Calculated properties

With DD-PBE0 on r2SCAN+rVV10 geometries, we obtain for Ruddlesden-Popper Ba3Hf2O7 ((001) film at 0% biaxial strain, space group I4/mmm) (remark: not checked against measurements) a calculated energy gap of 5.66 eV.

Calculations on wurtzite AlN with 8.33% B on the cation sublattice ((0001) epitaxial film, -3% biaxial strain, alloy modeled by one Al₄₄B₄N₄₈ SQS) with r2SCAN (remark: the same calculation in HSE06 missed its lab check) yield a calculated energy gap (counting any defect levels) of 5.30 eV.